| Compound | Symmetry | System | Theory | Remark | Result |
|---|---|---|---|---|---|
| Bi2TaSbO8 | Cm | - | SevenNet-0+D3(BJ) (machine-learned potential) | - | ΔEf -1.90 eV/atom |
| SnGeTeSe | - | sheet | DFT-PBE | doubtful | valence band maximum below the vacuum level 4.17 eV |
| LaCuSbO(100) surface | P4/nmm | 6.1 Å film | PW91 | - | D(E) averaged from about 0.2 eV below to about 0.2 eV above EF 0.138 states/eV per atom |
| SnSSe | P3m1 | sheet, 4 layers | PBE+D3 | - | computed lowest direct bandgap 1.024 eV |